- Br2Cs2I4Sn (110) (Imm2, No. 44), 20.6 Å thick layer: MACE-MPA-0 (machine-learned potential) surface energy 0.0 J/m2
- C1b MnNiSb (110), 8.4 Å thick layer: SevenNet-l3i5 (machine-learned potential) surface energy 1.2 J/m2
- B1 lead selenide (001), 9.4 Å thick layer: rSCAN surface energy 0.3 J/m2
- AgO4Sr2 (001) (I4/mmm, No. 139), 18.7 Å thick layer: DFT (LDA) (remark: doubtful: it includes the strain energy of another functional's geometry) surface energy 0.9 J/m2
- rhombohedral Sb (R-3m), (11-20) surface, 19.5 Å film: PW91 (remark: doubtful: it includes the strain energy of another functional's geometry) surface energy 0.4 J/m2
- 3C-gallium phosphide (110), 9.6 Å thick layer: LDA (VWN) (remark: doubtful: it includes the strain energy of another functional's geometry) surface energy 1.0 J/m2 [measured: surface energy 0.94 J/m² ((110) face, fracture energy, fracture experiments)]
- GaMgN (100) (P4/nmm, No. 129), 4.8 Å thick layer: DFT-PBEsol surface energy 1.6 J/m2
- ordered Mg0.5Zn0.5O (110) (P4/mmm, No. 123), 12.6 Å thick layer: rigid-ion Morse (force field) surface energy 1.1 J/m2
- ordered CdS0.5Se0.5 (110) (P4/mmm, No. 123), 8.3 Å thick layer: revPBE (remark: doubtful: it includes the strain energy of another functional's geometry) surface energy 0.1 J/m2
- Cu3Au-type MnNi3 (111), 6.1 Å thick layer: DFT-PBEsol surface energy 2.4 J/m2
- Ni3Sn (P63/mmc), (0001) surface, 4.2 Å film: DFT-PBEsol surface energy 1.6 J/m2
- CGe4Si3 (11-20) (P3m1, No. 156), 7.5 Å thick layer: DFT (LDA) (remark: doubtful: it includes the strain energy of another functional's geometry) surface energy 0.8 J/m2
- Na2LiCo3O6 (C2/m), (100) surface, 12.6 Å film: LDA+U (remark: doubtful: it includes the strain energy of another functional's geometry) surface energy 1.3 J/m2
- scheelite-type lead molybdate (001), 6.2 Å thick layer: RPBE (remark: doubtful: it includes the strain energy of another functional's geometry) surface energy 0.1 J/m2
- tin dioxide (100) (I4/m, No. 87), 10.7 Å thick layer: rigid-ion Morse (force field) surface energy 1.3 J/m2
- C2MoSi (11-20) (R3m, No. 160), 6.2 Å thick layer: DFT-PBE surface energy 1.8 J/m2
- L12-ordered Fe3Pt (111), 8.5 Å thick layer: DFT-PBEsol surface energy 2.2 J/m2
- ordered Ga0.5Al0.5As0.5Sb0.5 (11-20) (P3m1, No. 156), 4.2 Å thick layer: DFT-PBE surface energy 0.4 J/m2
- NaCl-type tin selenide (110), 10.5 Å thick layer: SCAN surface energy 0.4 J/m2
- rutile-type tungsten dioxide (100), 12.4 Å thick layer: DFT-PBEsol surface energy 1.9 J/m2
- Al8KY (010) (C2/m, No. 12), 6.4 Å thick layer: PET-OMat-S (machine-learned potential) surface energy 0.7 J/m2
- 2H-aluminum nitride (10-10), 10.7 Å thick layer: r2SCAN+D3(BJ) (remark: doubtful: it includes the strain energy of another functional's geometry) surface energy 2.7 J/m2
- ordered Sc0.75In0.25N (110) (P4/mmm, No. 123), 9.1 Å thick layer: DFT (LDA) (remark: doubtful: it includes the strain energy of another functional's geometry) surface energy 1.4 J/m2
- NiCuAl3 (P-3m1), (11-20) surface, 4.1 Å film: DFT-PBEsol surface energy 1.6 J/m2
- Ge3PtSr (100) (I4mm, No. 107), 6.7 Å thick layer: DFT-PBEsol surface energy 0.9 J/m2
- titanium orthosilicate (010) (Cmmm, No. 65), 9.4 Å thick layer: vdW-DF-cx surface energy 1.6 J/m2
- K2NiF4-type strontium orthotitanate (001), 12.5 Å thick layer: PET-MAD-S 1.6+D3(BJ) (machine-learned potential) surface energy 0.9 J/m2
- In3GaN4 (R3m), (11-20) surface, 5.2 Å film: DFT-r2SCAN (remark: doubtful: it includes the strain energy of another functional's geometry) surface energy 1.6 J/m2
- MoN2Zr (11-20) (P-6m2, No. 187), 8.9 Å thick layer: PET-OMAD-S (machine-learned potential) surface energy 1.8 J/m2
- TiSi (Cmmm), (010) surface, 12.5 Å film: DFT-PBE surface energy 1.1 J/m2
- Be2BrN2Y (11-20) (P-6m2, No. 187), 7.8 Å thick layer: DFT-PBE (remark: doubtful: the cells may differ in a second way, such as a distortion that only some of them made, so their differences needn't come from the stated change) surface energy -0.1 J/m2
- Cu4S4Ti (001) (I-42m, No. 121), 15.7 Å thick layer: WC (remark: doubtful: it includes the strain energy of another functional's geometry) surface energy 0.3 J/m2